First-principles data

| crystal | symmetry | case | method | remark | result |
|---|---|---|---|---|---|
| Mo3Nb2HfN6 | P312 | tantalum-on-niobium substitution (site 2 of 2), 1-in-6 replacement | GGA-PBEsol | - | electronic DOS in a window of about ±0.4 eV centered on the Fermi energy 0.372 states/eV per atom |
| Co4RhTa | F-43m | copper-on-cobalt substitution, 1-in-16 replacement | HSE | doubtful: the cells may be in different spin or electronic states, so their differences needn't come from the stated change | electronic DOS in a window of about ±0.4 eV centered on the Fermi energy 0.320 states/eV per atom; spin polarization near the Fermi level -21.86 %; total spin magnetic moment of the cell 29.53 μB; max. atomic spin moment ms 2.156 μB |
| In2Se | C2/m | - | vdW-DF-C09 | - | electronic DOS in a window of about ±0.4 eV centered on the Fermi energy 0.186 states/eV per atom |
| Ga3AlMg10Ca2 | C2 | - | r²SCAN | - | electronic DOS in a window of about ±0.4 eV centered on the Fermi energy 0.356 states/eV per atom |
| Al3Rh2Fe | P4/mmm | - | LDA | - | electronic DOS in a window of about ±0.4 eV centered on the Fermi energy 0.557 states/eV per atom |
| Sc7CBr12 | R3 | bismuth-on-scandium substitution (6-fold site), x_Bi = 7.14% | r2SCAN+SOC | doubtful: a missing or small moment may come from starting with too little spin, or none | electronic DOS in a window of about ±0.4 eV centered on the Fermi energy 0.389 states/eV per atom |
| Ti3VC2N2 | P4/mmm | neutral Ti vacancy (next to 4 C and 2 N), 32-atom cell | HSE | - | electronic DOS in a window of about ±0.4 eV centered on the Fermi energy 0.309 states/eV per atom |
| PdNb3 | Pm-3n | neutral palladium vacancy defect, 32-atom simulation cell | HSE | - | electronic DOS in a window of about ±0.4 eV centered on the Fermi energy 0.808 states/eV per atom |
| AuAg5Pd2Hf4 | I4mm | - | optPBE-vdW | - | electronic DOS in a window of about ±0.4 eV centered on the Fermi energy 0.436 states/eV per atom; enthalpy of mixing ΔH_mix from the P4mm end members Hf2PdAu3 and Hf2PdAg3 -3.379 meV/atom |
| D022 Pd3Ta | I4/mmm | platinum-on-palladium substitution (site 2 of 2), 1-in-27 replacement | HSE | - | electronic DOS in a window of about ±0.4 eV centered on the Fermi energy 0.277 states/eV per atom |
| W3TaN4 | P-6m2 | - | r²SCAN | - | electronic DOS in a window of about ±0.4 eV centered on the Fermi energy 0.425 states/eV per atom |
| RhScSi3 | Cmmm | - | HSE12s | - | electronic DOS in a window of about ±0.4 eV centered on the Fermi energy 0.325 states/eV per atom |
| Rh9TaSc2 | P4/mmm | neutral tantalum vacancy defect, 48-atom simulation cell | GGA-PBEsol | - | electronic DOS in a window of about ±0.4 eV centered on the Fermi energy 0.958 states/eV per atom |
| IrBa2O4 | I4/mmm | indium-on-iridium substitution, 1-in-5 replacement | HSE | - | electronic DOS in a window of about ±0.4 eV centered on the Fermi energy 0.239 states/eV per atom |
| CoNi4Cu2 | C2/m | - | r²SCAN | - | electronic DOS in a window of about ±0.4 eV centered on the Fermi energy 0.938 states/eV per atom; spin polarization near the Fermi level -67.10 %; max. atomic spin moment ms 2.033 μB; enthalpy of mixing ΔH_mix from the C2/m end members Co5Cu2 and Ni5Cu2 -3.020 meV/atom |
| Nb3B2 | P4/mbm | gallium-on-niobium substitution (12-fold site), 1-in-18 replacement | r2SCAN+SOC | - | electronic DOS in a window of about ±0.4 eV centered on the Fermi energy 0.319 states/eV per atom |